Calculated properties

* a-Ga2O3, Ga atom (bonded to 4 O; 3.87 Å from the defect) at an O vacancy holding one H (charge -1; as H on metal; the missing O was bonded to 3 Ga; nearest metals Ga at 1.7 Å, Ga at 1.7 Å, Ga at 2.0 Å, Ga at 3.3 Å and Ga at 3.3 Å): r²SCAN (remark: such values missed their lab check; a learned potential made the glass; metals trap two of the electrons; the sign means little, as η is near 1) ⁷¹Ga QCC (C_Q) -20.8 MHz, asymmetry parameter η of the electric field gradient tensor 0.92
* amorphous Ga-Zn-O with Ga:Zn = 1:2, O atom (bonded to 4 Zn at 1.93 to 2.07 Å), pristine, quenched model 4: HSE06 on r²SCAN geometries (remark: such values missed their lab check; a learned potential made the glass) C_Q (e²qQ/h) of ¹⁷O -1.62 MHz